DFT results

Within r2SCAN ΔSCF, a P_{N}-N_{i} pair in wurtzite gallium nitride (charge -1, atom: N with 1 P at 1.69 Å and 3 Ga at 1.83 to 2.08 Å, part of the defect) (remark: such values missed their lab check) is found to have a core-level N 1s binding-energy shift (relative to the perfect crystal) of -1.63 eV, an initial-state part of the N 1s shift (relative to the perfect crystal) of -1.80 eV and a final-state (screening) part of the N 1s shift (relative to the perfect crystal) of 0.17 eV. Within RPBE//rev-vdW-DF2, cyclo[CH(Si)CHCHCHCH] adsorbed on Si-terminated TiSi(210) (axes b < c < a) (remark: the same calculation in rev-vdW-DF2 missed its lab check) is found to have a formation energy (against SiH4(g), CH4(g) and H2(g)) of 6.95 eV. Within r2SCAN with semicore states, an In atom (bonded to 5 O at 2.05 to 2.27 Å) in reduced-density amorphous InGaZnO4 (ρ = 4.75 g cm⁻³) (undefected host, quenched structure no. 1) (remark: such values missed their lab check, which had only other elements; a learned potential made the glass) is found to have a quadrupole coupling C_Q of ¹¹⁵In of 232 MHz. Within r2SCAN ΔSCF on r2SCAN+rVV10 geometries, an N atom (bonded to 2 C and Si, and to Si of the surface) of intact adsorbed SiH3(NEt2) on adsorbate-free CoSi2(111) cut to expose an intact Si-Co-Si sandwich layer (0.91 nm⁻² coverage) (remark: its lab check passed, but had no case like this; at best metastable, as a reacted form is lower) is found to have a core-level N 1s binding energy (from the Fermi level, calibrated to one measured line) of 399.50 eV. Within CCSD(T)//ωB97X-D3(BJ), the gas-phase dissociation Si(vinyl)Cl → SiCl + C2H3 (remark: not checked against measurements) is found to have a bond dissociation energy at 0 K of 3.58 eV. gas-phase CO elimination from Mo(C4H6)(CO)⁻ yielding Mo(C4H6)⁻ (ligand: butadiene) was studied in ωB97M-V//ωB97X-D3(BJ) (remark: not checked against measurements; a ground state's spin is unsure), where its dissociation energy at 0 K equals 2.05 eV. the reactant complex of the gas-phase abstraction TiCpCl3 + H → TiCpCl2 + HCl (multiplicity: doublet) was studied in r2SCAN-D4//ωB97X-D3(BJ) (remark: not checked against measurements), where its enthalpy at 298 K relative to the separated reactants equals 0.1 kJ/mol. Within PBE0-D3(BJ)/SMD//B3LYP-D4 with no outer waters, the aqueous conversion of [Y(H3SiO4)(H2O)7]²⁺ (dodecahedral, singlet, ligand bound by 1 O, protonated at O ×3) to [Y(H3SiO4)(H2O)8]²⁺ (tricapped trigonal prismatic, singlet, ligand bound by 1 O, protonated at O ×3) (balanced by liquid water; ligand, in any protonation state: silicate) (remark: not checked against measurements) is found to have a standard Gibbs energy change at 25 °C of 31.5 kJ/mol. Within PBEsol on r2SCAN+rVV10 geometries, In-for-Al substitution at the (11-20) 180° domain wall of wurtzite-structure AlN (armchair inversion domain boundary, charge state 0, one defect per 107 Å² of wall area) (remark: not checked against measurements) is found to have a binding energy to the wall (positive if they attract) of 0.012 eV and a size of its energy difference between the two domains of 0.000 eV. Within ωB97M-V//ωB97X-D3(BJ), the gas-phase dissociation AlCl(NHtBu) → Al(NHtBu) + Cl (remark: not checked against measurements) is found to have a bond dissociation energy at 0 K of 3.21 eV. An O atom (in a molecule with no bond to the surface; bonded to H and C; accepting an H bond from O, donating an H bond to O) of intact adsorbed 2,2,6,6-tetramethyl-3,5-heptanedione (enol) on silanol-terminated SiO2 (α-cristobalite, (101) face) with 4.9 single ≡Si–OH sites per nm² (0.61 nm⁻² coverage) was studied in PBEsol ΔSCF on r2SCAN+rVV10 geometries (remark: its lab check passed, but had no case like this), where its core-level O 1s binding energy (from the vacuum level of the adsorbate-free surface, calibrated to one measured line) equals 539.05 eV and its core-level O 1s binding-energy shift (relative to the substrate's own line) equals 1.10 eV. the gas-phase dissociative electron attachment e⁻ + Mg(NMe2) → Mg + NMe2⁻ was studied in r2SCAN-D4//ωB97X-D3(BJ) (remark: not checked against measurements), where its thermochemical threshold energy at 0 K equals 0.93 eV.